{"formula": "Sc2InGaO6", "sg": "R-3", "xc": "PBEsol", "mass per unit volume [g/cm³]": 5.094, "mean NN distance [angstrom]": 2.034, "unit-cell edge length a [angstrom]": 5.281, "lattice parameter c [angstrom]": 15.00, "mean separation ⟨d⟩ between indium and its 6 closest neighbors [angstrom]": 2.178, "mean separation ⟨d⟩ between gallium and its 6 closest neighbors [angstrom]": 2.013}
{"formula": "rhombohedral Hf1 Se6 Ta1 Zr1", "sg": "R3, no. 146", "xc": "r²SCAN+D3(BJ)", "mass per unit volume [g/cm³]": 7.107, "mean NN distance [angstrom]": 2.619, "unit-cell edge length a [angstrom]": 6.341, "lattice parameter c [angstrom]": 18.61, "mean separation ⟨d⟩ between zirconium and its 6 closest neighbors [angstrom]": 2.683, "mean separation ⟨d⟩ between hafnium and its 6 closest neighbors [angstrom]": 2.654}
{"formula": "tetragonal Ge1 Ru4 Sn1 Ti2", "sg": "P4/mmm, no. 123", "xc": "r²SCAN", "mass per unit volume [g/cm³]": 9.841, "mean NN distance [angstrom]": 2.651, "mean separation ⟨d⟩ between germanium and its 8 closest neighbors [angstrom]": 2.636, "mean separation ⟨d⟩ between tin and its 8 closest neighbors [angstrom]": 2.696}
{"formula": "YLu3W4N12", "sg": "C2", "xc": "HSE06", "mass per unit volume [g/cm³]": 8.312, "mean NN distance [angstrom]": 1.909, "unit-cell edge length a [angstrom]": 11.15, "cell length b [angstrom]": 9.489, "lattice parameter c [angstrom]": 6.223, "β (conventional cell) [°]": 113.0}
{"formula": "monoclinic Co4 Mg6 Sc3 Y1", "sg": "Cm, no. 8", "xc": "r²SCAN", "mass per unit volume [g/cm³]": 3.650, "mean NN distance [angstrom]": 2.646, "unit-cell edge length a [angstrom]": 7.195, "cell length b [angstrom]": 7.240, "lattice parameter c [angstrom]": 10.73, "β (conventional cell) [°]": 99.69}
{"formula": "monoclinic C1 Hf3 N5 Sc2 Y1", "sg": "Cm, no. 8", "xc": "r²SCAN", "mass per unit volume [g/cm³]": 9.072, "mean NN distance [angstrom]": 2.248, "unit-cell edge length a [angstrom]": 5.623, "cell length b [angstrom]": 9.725, "lattice parameter c [angstrom]": 5.657, "β (conventional cell) [°]": 109.5}
{"formula": "BaPbIn4O8", "sg": "P2/m", "xc": "r²SCAN", "mass per unit volume [g/cm³]": 6.646, "mean NN distance [angstrom]": 2.126, "unit-cell edge length a [angstrom]": 6.565, "cell length b [angstrom]": 3.797, "lattice parameter c [angstrom]": 9.586, "β (conventional cell) [°]": 103.0}
{"formula": "hexagonal La1 Mn6 P8 Rh6 Sc1", "sg": "P-6m2, no. 187", "xc": "PBEsol", "mass per unit volume [g/cm³]": 8.038, "mean NN distance [angstrom]": 2.395, "unit-cell edge length a [angstrom]": 6.775, "lattice parameter c [angstrom]": 7.165, "mean separation ⟨d⟩ between scandium and its 12 closest neighbors [angstrom]": 2.910, "mean separation ⟨d⟩ between lanthanum and its 12 closest neighbors [angstrom]": 2.960}
{"formula": "trigonal Bi8 Ni3 Pd1 Pt4", "sg": "P-3m1, no. 164", "xc": "r²SCAN", "mass per unit volume [g/cm³]": 13.12, "mean NN distance [angstrom]": 2.748, "unit-cell edge length a [angstrom]": 8.588, "lattice parameter c [angstrom]": 5.419, "mean separation ⟨d⟩ between nickel and its 8 closest neighbors [angstrom]": 2.767, "mean separation ⟨d⟩ between palladium and its 8 closest neighbors [angstrom]": 2.815}
{"formula": "AlGe2Sb", "sg": "I-42d", "xc": "r²SCAN", "mass per unit volume [g/cm³]": 4.619, "mean NN distance [angstrom]": 2.540, "unit-cell edge length a [angstrom]": 5.942, "lattice parameter c [angstrom]": 11.97, "mean separation ⟨d⟩ between aluminum and its 4 closest neighbors [angstrom]": 2.498}
{"formula": "orthorhombic Al4 Co6 Ir4 Ni1 Pt1", "sg": "Fmmm, no. 69", "xc": "PBEsol", "mass per unit volume [g/cm³]": 12.45, "mean NN distance [angstrom]": 2.553, "unit-cell edge length a [angstrom]": 7.310, "cell length b [angstrom]": 7.419, "lattice parameter c [angstrom]": 14.60, "mean separation ⟨d⟩ between nickel and its 12 closest neighbors [angstrom]": 2.600}
{"formula": "orthorhombic Ca4 Zn3", "sg": "Fmmm, no. 69", "xc": "r²SCAN", "mass per unit volume [g/cm³]": 3.058, "mean NN distance [angstrom]": 3.042, "mean separation ⟨d⟩ between zinc and its 12 closest neighbors [angstrom]": 3.210}
{"formula": "tetragonal Pb7 S2 Se4 Sn1 Te2", "sg": "I4/mmm, no. 139", "xc": "r²SCAN", "mass per unit volume [g/cm³]": 7.615, "mean NN distance [angstrom]": 3.012, "unit-cell edge length a [angstrom]": 6.232, "lattice parameter c [angstrom]": 24.75, "mean separation ⟨d⟩ between tin and its 6 closest neighbors [angstrom]": 3.074, "mean separation ⟨d⟩ between lead and its 6 closest neighbors [angstrom]": 3.114}
{"formula": "orthorhombic Ag5 Au1 Ti4", "sg": "Amm2, no. 38", "xc": "r²SCAN", "mass per unit volume [g/cm³]": 8.979, "mean NN distance [angstrom]": 2.798, "unit-cell edge length a [angstrom]": 4.814, "cell length b [angstrom]": 4.813, "lattice parameter c [angstrom]": 14.81, "mean separation ⟨d⟩ between gold and its 10 closest neighbors [angstrom]": 2.850}
{"formula": "cubic In1 Mg3 O1", "sg": "Pm-3m, no. 221", "xc": "r²SCAN", "mass per unit volume [g/cm³]": 4.127, "mean NN distance [angstrom]": 2.352, "unit-cell edge length a [angstrom]": 4.344, "mean separation ⟨d⟩ between magnesium and its 2 closest neighbors [angstrom]": 2.172}
{"formula": "tetragonal Cu12 Nb1 Ti2", "sg": "I4/m, no. 87", "xc": "r²SCAN", "mass per unit volume [g/cm³]": 8.425, "mean NN distance [angstrom]": 2.523, "unit-cell edge length a [angstrom]": 5.727, "lattice parameter c [angstrom]": 11.43, "mean separation ⟨d⟩ between niobium and its 12 closest neighbors [angstrom]": 2.632, "mean separation ⟨d⟩ between titanium and its 12 closest neighbors [angstrom]": 2.608}